formula	space group	system	functional	remark	result
Ga₃PdSc₄	P4/mmm	-	PBEsol	-	bulk modulus 93 GPa
WY₂O₆	P4₂/mnm	Ca(Y) center, 1 out of 8	WC	doubtful: it includes the strain energy of another functional's geometry	substitution energy 3.38 eV
Sn₄InAl₃Ba₄H₄	P3m1	-	PBEsol	-	electron effective mass 0.27 electron masses
ZnAg₄Ca₅	P4/mmm	-	r2SCAN+D4	-	density of states within about 0.2 eV of the Fermi level 0.702 states/eV per atom
USeO5	P21/m	sheet, 1 layer	HISS	-	calculated band gap 5.49 eV
SbS₂	-	Se(S) center (next to 1 Sb) in a sheet, 1 out of 20	HSE06	doubtful: the cells may differ in a second way, such as a distortion that only some of them made, so their differences needn't come from the stated change	electron affinity 3.07 eV
LaYRu4	F-43m	Pt substituting for Ru, 1 in 16	N12	doubtful: it includes the strain energy of another functional's geometry	substitution energy -1.57 eV
Hg₂Cd₂MgTe₅(112̄0)	R3m	9.2 Å thick film	r2SCAN	-	ionization energy 5.46 eV
A15 Nb3Pt	Pm-3n	Pd substituting for Nb, 1 in 24	r2SCAN+SOC	-	density of states within about 0.4 eV of the Fermi level 0.923 states/eV per atom
Cr3Ru	P4/mmm	-	r2SCAN	doubtful	magnetic moment 0.49 μB per atom
ZrHf₂Mg(110)	P4mm	10.9 Å thick film	PBEsol	-	density of states within about 0.2 eV of the Fermi level 1.176 states/eV per atom
BiTi₃(101)	I4/mcm	11.8 Å thick film	BEEF-vdW	-	work function 4.09 eV